Formula & Space group & System & Method & Remark & e²Qq/h (⁵⁵Mn) [MHz] \\
\hline
rutile germanium oxide & P42/mnm & point defect Mn(Ge), charge -1, spin 2, about D2h symmetry, nucleus: Mn with 6 O at 1.92 to 2.04 Å, part of the defect and with the most spin & PBEsol on HSE06 geometries & not checked against measurements & -49.1 \\